r2SCAN meta-GGA predicts that orthorhombic CaPtAl₃ (space group Pnma, no. 62) has a wavelength (dip in reflectance) of 440 nm and a reflectance (dip in reflectance) of 47 %.

r2SCAN meta-GGA gives tetragonal Mg₃In₂Bi (space group P4/mmm, no. 123) a wavelength (dip in reflectance) of 610 nm and a reflectance (dip in reflectance) of 72 %.

r2SCAN meta-GGA gives orthorhombic Mg₂ZrZn₄ (space group Immm, no. 71) a wavelength (dip in reflectance) of 510 nm and a reflectance (dip in reflectance) of 57 %.

r2SCAN meta-GGA gives hexagonal HfTiAsP (space group P6̄m2, no. 187) a wavelength (dip in reflectance) of 410 nm and a reflectance (dip in reflectance) of 42 %.